DFT results

Calculations on an isolated HfO₂(010) slab of 5 cation layers cleaved from the bulk polar orthorhombic Pmn21 phase (indexing cell: 3.4 × 5.1 × 3.8 Å, adsorbates: none) with r²SCAN+rVV10 (remark: not checked against measurements) yield an effective coordination number in cation layer 1, counted from the surface with the higher vacuum level of 5.1, an effective coordination number in cation layer 2, counted from the surface with the higher vacuum level of 6.2, an effective coordination number in cation layer 3, counted from the surface with the higher vacuum level of 6.4, an effective coordination number in cation layer 4, counted from the surface with the higher vacuum level of 6.4 and an effective coordination number in cation layer 5, counted from the surface with the higher vacuum level of 4.7. Calculations on an isolated slab with 5 metal-atom layers built from bulk P21/c ZrO₂ in the (1̄11) orientation (1 NH₃ adsorbed on each surface per 44 Å² cell) with r²SCAN+rVV10 (remark: not checked against measurements) yield an effective coordination number (ECoN) of cation layer 1, counted from the surface (average of the two surfaces) of 6.1, an effective coordination number (ECoN) of cation layer 2, counted from the surface (average of the two surfaces) of 6.8 and an effective coordination number (ECoN) of cation layer 3, counted from the surface (average of the two surfaces) of 6.7. Calculations on an unsupported (110) nanosheet comprising 2 cationic layers of orthorhombic Pbcn-Hf₀.₅Zr₀.₅O₂ (indexed with a = 5.0 Å, b = 5.7 Å, c = 5.2 Å, alternating Hf/Zr layers, no adsorbates) with r²SCAN+rVV10 (remark: not checked against measurements; the film left that phase as it relaxed, and what it became depends on the search) yield an effective coordination number (ECoN) of cation layer 1, counted from the surface (average of the two surfaces) of 5.4.